Ru₂Al₃ in I4/mmm, Na atom occupying a Ru lattice site, rich limits set by the pure elements or spontaneous vacancies, ignoring other compounds
functional: RPBE on r2SCAN geometries
remark: not checked against measurements
solution energy of Na under Ru-rich conditions, relative to bulk Na: 3.42 eV
solution energy of Na under Al-rich conditions, relative to bulk Na: 1.74 eV

clean AlN(101̄0) with adsorbed MoCl₅, coverage 1.08 per nm², intact
functional: r2SCAN+rVV10
remark: partly dissociated, with a bond stretched by over 18%; at best metastable, as a reacted form is lower in r2SCAN+rVV10
shortest Cl_ads–Al_surf bond distance: 2.21 Å
shortest Mo_ads–N_surf bond distance: 2.23 Å
largest-magnitude change in Mo-Cl bond length on adsorption (signed): 0.440 Å

amorphous InGaZnO₄ with no surface termination, recoil ejection of O from the surface, kick along the outward normal to the O atom, which has 2 O-Ga bonds to the surface and lies 0.38 Å below the highest atom, 1.16 nm² cell at 0 K
functional: r2SCAN molecular dynamics
remark: not checked against measurements; a learned potential made the glass; from the kinematics of one elastic head-on hit from behind, so not a sputtering threshold
minimum He projectile energy E_min for the threshold recoil: 11.0 eV
minimum Ne projectile energy E_min for the threshold recoil: 7.14 eV
minimum Ar projectile energy E_min for the threshold recoil: 8.63 eV
minimum Kr projectile energy E_min for the threshold recoil: 13.1 eV
minimum Xe projectile energy E_min for the threshold recoil: 18.2 eV
electron beam energy at the knock-on threshold: 49.0 keV

rutile tin dioxide, complex formed by a N atom occupying an O lattice site and a Zn atom occupying a Sn lattice site, charge +2, spin 1/2, about C1 symmetry, nucleus: Zn with 3 O at 1.86 to 1.91 Å and 1 N at 2.17 Å, part of the defect, 2.17 Å from the atom with the most spin
functional: r2SCAN on HSE06 geometries
remark: the isotropic part lacks core polarization
⁶⁷Zn Fermi contact parameter a: -1.37 MHz
b(⁶⁷Zn) (hyperfine convention A∥ = a + 2b): 5.27 MHz

amorphous Ta2O5 with 4.7 OH per nm², O atom (in C2H6AlO; bonded to H and Al) of the adsorbed product of the step O-AlEt2* + H2O → O-AlEt(OH)* + C2H6 (earlier: AlEt3 monomer binds at O-H and loses Et as C2H6), coverage 0.79 per nm²
functional: r2SCAN on r2SCAN+rVV10 geometries
remark: one small patch, and a learned potential made the glass; the surface is metastable, as it has a lower form; the product may have lower forms
Bader atomic charge q(O) in the electronic ground state: -1.44 e
Q_Bader of O (final state, incl. core-hole charge): -0.79 e
ΔN_Bader of the adsorbate (core-hole state minus ground state, overestimates charge transfer): 0.11

h-boron nitride, complex formed by an Al atom occupying a B lattice site and a Be atom occupying a B lattice site, at the measured lattice, charge 0, spin 1/2, about C1 symmetry, nucleus: Al with 4 N at 1.75 to 2.03 Å, part of the defect, 1.79 Å from the atom with the most spin
functional: DD-PBE0 on HSE06 geometries
remark: the sign means little, as η is near 1
²⁷Al quadrupolar coupling constant: -12.8 MHz

amorphous SiO₂ with an amorphous ZrO₂ overlayer, Si atom (bonded to 3 O at 1.63 to 1.68 Å and 1 Si at 2.58 Å; 1.4 Å from the defect's centre; 2.0 Å into the amorphous SiO2 from the interface) at an O vacancy (charge 0; 3.1 Å into the amorphous SiO2 from the interface) in a stack
functional: r2SCAN ΔSCF on HSE06 geometries
remark: atoms' shifts narrowly missed their lab check; one small model of the interface; the frozen core made Si's shifts 12% too large in test molecules
Si 2p core-level shift relative to the same atom in the defect-free structure: -0.79 eV

amorphous In-Ga-O with In:Ga = 2:1, O atom (neighbours Ga at 1.92 Å (which has 4 O), In at 2.23 Å (6 O), In at 2.27 Å (5 O), In at 2.40 Å (6 O); 2.77 Å from the defect) at an O vacancy holding one H (charge +1; as H on metal; the missing O was bonded to 1 In and 2 Ga; nearest metals Ga at 1.9 Å, Ga at 2.5 Å, In at 2.6 Å, In at 2.9 Å and Ga at 3.6 Å)
functional: HSE06 on r2SCAN geometries
remark: such values missed their lab check; a learned potential made the glass; the sign means little, as η is near 1
¹⁷O C_Q: -3.10 MHz
EFG asymmetry parameter η: 0.93

reaction Co(tmeda)* → Co* + tmeda* on Co/Si-terminated CoSi2(110), tmeda: tetramethylethylenediamine
functional: optB88-vdW//rev-vdW-DF2
remark: the same calculation in rev-vdW-DF2 missed its lab check; the saddle is mainly another motion than the bond's breaking
forward barrier E_a,fwd, referenced to the adsorbed reactant: 0.49 eV

gaseous Y(allyl)3, name: tris(allyl)yttrium
functional: ωB97X-D3(BJ)
shortest Y–C bond length (central atom to ligand): 2.487 Å
maximum Y–C distance (central atom to ligand): 2.594 Å
allyl-Y-allyl angle: 118 degrees

intermediate of the gas-phase ligand exchange Cu(P(CH3)3)Cp + AlCl3 → Cu(P(CH3)3)Cl + AlCpCl2, singlet, with both the old and the new bonds
functional: PW6B95-D3(BJ)//ωB97X-D3(BJ)
remark: not checked against measurements
298 K enthalpy referenced to the isolated reactants: -141.6 kJ/mol

gaseous BCl2(O2CH), name: dichloro(formato)borane
functional: binary-encounter-Bethe (BEB) theory on G0W0 levels//ωB97X-D3(BJ)
remark: not checked against measurements
electron-impact total ionization cross section (TICS) at 12 eV: 0.00797 Å²
electron-impact total ionization cross section (TICS) at 15 eV: 1.03 Å²
electron-impact total ionization cross section (TICS) at 20 eV: 3.63 Å²
electron-impact total ionization cross section (TICS) at 30 eV: 7.77 Å²
electron-impact total ionization cross section (TICS) at 50 eV: 11.6 Å²
electron-impact total ionization cross section (TICS) at 70 eV: 12.6 Å²

ScAl in Pm3̄m, W atom occupying an Al lattice site, rich limits set by the pure elements or spontaneous vacancies, ignoring other compounds
functional: RPBE on r2SCAN geometries
remark: not checked against measurements
solution energy of W under Sc-rich conditions, relative to bulk W: -0.31 eV
solution energy of W under Al-rich conditions, relative to bulk W: 0.55 eV

gaseous Cu(nacnac)(SMe2), name: (dimethyl sulfide)(N,N'-dimethyl-2,4-pentanediiminato)copper
functional: ωB97M-V without VV10//ωB97X-D3(BJ)
remark: not checked against measurements
mean static electronic polarizability ⟨α⟩: 27.4 Å3

La-for-Si substitution in the near-interface region of SiO₂ on polar-oriented 4H-SiC, 0.9 Å into the 4H-SiC from interface 2, the C face, (000-1), of 4H-SiC against SiO2, at a site bonded to 4 C, Fermi level at the VBM of 4H-SiC, against double hcp La and Si
functional: HISS
remark: one site in one model; includes a wider rearrangement of the stack; a hybrid's energy for a metal is a doubtful reference; not checked against measurements
formation energy, charge state +1: 4.02 eV
formation energy, charge state 0: 4.93 eV
formation energy, charge state -1: 7.10 eV

TiN(111) capped by a complete NH layer occupying the next N layer's sites, reaction N-H* + Hf(NEtMe)4 → N-Hf(NEtMe)3* + HNEtMe (first ligand exchange), 0.93 nm² cell
functional: RPBE//r2SCAN+rVV10
remark: not checked against measurements
reactant adsorption energy (negative if bound): 0.77 eV
overall reaction energy, from separated reactants to separated products: 1.44 eV
overall reaction energy at the best site found, separated reactants to separated products: 0.67 eV
energy of the adsorbed products relative to the separated reactants, before desorption: 3.21 eV

gas-phase ion-pair formation e⁻ + SbCl2(NEt2) → SbCl(NEt2)⁺ + Cl⁻ + e⁻
functional: B2GP-PLYP-D3(BJ)//ωB97X-D3(BJ)
remark: not checked against measurements
thermochemical reaction threshold ΔE(0 K): 6.48 eV

amorphous In-Ga-Zn oxide (In:Ga:Zn = 2:1:3), Zn atom (bonded to 4 O; 2.57 Å from the defect) at interstitial H (charge +1; as a hydroxyl; nearest metals Zn at 2.5 Å, Zn at 2.5 Å, Zn at 2.6 Å, In at 2.7 Å and In at 3.2 Å)
functional: LAK on r2SCAN geometries
remark: such values missed their lab check; a learned potential made the glass; includes a lasting rearrangement of the glass; the sign means little, as η is near 1
QCC C_Q for Zn-67: -23.3 MHz

Ru(acac)3 adsorbed on Ru(0001) precovered with 3.1 C2H5 per nm², 1.59 nm² cell, acac: acetylacetonate
functional: RPBE//rev-vdW-DF2
remark: the same calculation in rev-vdW-DF2 missed its lab check on clean surfaces
adsorption energy (negative values indicate binding): 1.98 eV
adsorption energy penalty vs. the clean surface (positive = weaker binding): 0.93 eV

H_O in a-InScO (In:Sc = 5:1), mean over sites
functional: HISS
remark: a learned potential made the glass; not checked against measurements; leaves out levels buried in the valence band, so may be too shallow; some of its traps are shallow in r2SCAN, and may ionise in a larger cell
E_KS − E_CBM for the filled defect level, q = -1: -1.45 eV

extra H atom at an interstitial site near the amorphous La₂O₃/amorphous SiO₂ interface, 1.6 Å into the amorphous La2O3 from interface 2, bonded to 1 La + 1 O at charge +1, bonded to 3 La at charge -1
functional: HSE
remark: one site in one model
net magnetic moment (spin only) in charge state +1: 0.00 Bohr magnetons
nearest-neighbour distance of the H atom (H–O), q = +1: 0.968 Å
partial charge of the hydrogen atom from intrinsic atomic orbitals, charge state +1: 0.36 e

gas-phase ligand exchange Sn(N(CH3)2)4 + Zn(C2H5)2 → Sn(N(CH3)2)3(C2H5) + Zn(N(CH3)2)(C2H5)
functional: PBE0-D3(BJ)//ωB97X-D3(BJ)
remark: not checked against measurements
H(TS) − H(separated reactants) at 298 K on the singlet (S = 0) surface: -14.4 kJ/mol

conversion of adsorbed H₂O to adsorbed OH plus adsorbed hydrogen on Ir(111) covered beforehand by 1.9 hfac per nm², 1.61 nm² cell, hfac: hexafluoroacetylacetonate
functional: rev-vdW-DF2
remark: this method missed its lab check on clean surfaces' barriers; the layer rearranges into a higher form than its reference, and a lower one may exist
forward barrier E_a,fwd, referenced to the adsorbed reactant: 1.04 eV
reverse barrier referenced to the products adsorbed separately: 0.52 eV

GaSb in F-43m, recoiling Ga atom, bonded to 4 Sb, 144-atom cell at 0 K, kicked along [0.27 -0.77 1], 48° from pointing at a bonded neighbour, on a line that passes 1.1 Å from the Ga atom 4.2 Å ahead, one trajectory after a recoil of 7.57 eV
functional: r2SCAN molecular dynamics
PKA displacement at t = 5.19 fs: 0.24 Å
PKA displacement at t = 7.68 fs: 0.35 Å
PKA displacement at t = 12.78 fs: 0.57 Å
PKA displacement at t = 18.13 fs: 0.79 Å
PKA displacement at t = 26.81 fs: 1.12 Å
PKA displacement at t = 39.38 fs: 1.55 Å

pristine (110) facet of Ta, ordered monolayer of the thiol C6H5F9S (R-SH → RS* + ½ H2, R = 1H,1H,2H,2H-perfluorohexyl), 3.72 molecules per nm², 2 per cell
functional: optB88-vdW on rev-vdW-DF2 geometries
remark: not checked against measurements
per-molecule reaction energy ΔE_r (from the uncoated surface and gaseous reactant, ΔE_r < 0 favorable): -3.38 eV

H₃O⁺-mediated Al–N bond hydrolysis in AlCl₂(H₂O)–NH₂ (AlN cluster model) in aqueous solution, 3 further explicit waters, etchant at 1 mol/L, hydrolysis
functional: ωB97M-V/SMD//B3LYP-D4
remark: this method missed its lab check; the metal has fewer neighbors than in many solids, so may react far more easily than its film; the metal may hold too few waters; ωB97M-V's barriers on metals are below measured ones
free energy of activation ΔG_act (25 °C, max. rise from reactants or any prior minimum): 59.7 kJ/mol
common logarithm of the transition-state theory (TST) rate per bond per second in 1 molar etchant at 25 °C: 2.3

F⁻ attack on a Ge(OH)₃-OGe(OH)₃ cluster representing GeO₂ with Ge–O bond rupture in aqueous medium, 6 further explicit waters, etchant at 1 mol/L, associative path
functional: PBE0-D3(BJ)/SMD//B3LYP-D4
remark: this method missed its lab check; the change with temperature is unreliable
common logarithm of the transition-state theory (TST) rate per bond per second in 1 molar etchant at 80 °C: 5.9

HfO2 in Pca21, interstitial H next to interstitial O, charge -3, C1 symmetry, local vibrational mode: the 2nd highest of 4
functional: HSE06 at r2SCAN's lattice
harmonic vibrational frequency (96-site supercell, single k-point): 1293 1/cm

amorphous In-Ga-O with In:Ga = 3:1, O atom (bonded to 4 In; 3.98 Å from the defect) at an O vacancy with one H 3.6 Å away (charge -1; as H on metal; the missing O was bonded to 3 In and 1 Ga; the metals nearest to the vacant site are Ga at 1.3 Å, In at 1.7 Å, In at 2.6 Å, In at 2.6 Å and In at 3.7 Å)
functional: r²SCAN
remark: such values missed their lab check; a learned potential made the glass; metals trap two of the electrons, and in HSE06 such forms are almost never as stable as charge +1
¹⁷O C_Q: 1.63 MHz
EFG asymmetry parameter η: 0.89

pair of parallel-oriented MoSi₂N₄ septuple layers stacked AbBcBbA BcCaCcB from bottom to top, under a vertical pressure of 1 GPa, sites lettered from the bottom, anions in capitals
functional: DFT-LDA
remark: not checked against measurements
E_VBM − E_vac (top side): -5.342 eV
CBM vs. vacuum (top surface): -3.805 eV

wurtzite ZnO in P63mc, Ag on Zn's site next to Li on Zn's site, charge 0, spin 1, about Cs symmetry, nucleus: O with 2 Zn at 1.98 Å, 1 Li at 2.05 Å and 1 Ag at 2.10 Å, 2.1 Å from the atom with the most spin
functional: r2SCAN on HSE06 geometries
remark: in a test radical the isotropic part was over 25% off the all-electron value
¹⁷O A_iso: -35.0 MHz
¹⁷O anisotropic hfi parameter (A∥ − a)/2: -28.3 MHz

reconstructed amorphous SiO₂ with F, one impact of a neutral 25 eV Xe atom, incident along the normal, aimed at a point 0.1 Å from the highest Si atom, on a line that passes 0.89 Å from F 0.8 Å above the top and 0.10 Å from Si 0.4 Å below the top, slab at 0 K, at the moment of the greatest force on the projectile
functional: r2SCAN molecular dynamics
remark: one trajectory, not a mean; a learned potential made the glass
force F exerted on the projectile: 17.0 eV/Å
nearest-neighbour projectile–Si separation d_NN: 2.03 Å
vertical distance of the projectile below the host's top atom (negative above it): -1.16 Å